We ran DFT (r2SCAN) on a (061)-oriented VW surface (space group No. 65) and found that its surface formation energy is 3.52 J/m2.
We ran DFT (r2SCAN) on a (101)-oriented GdZn₇TiV₁₅O₄₈ surface (space group No. 1) and found that its surface formation energy is 0.63 J/m2.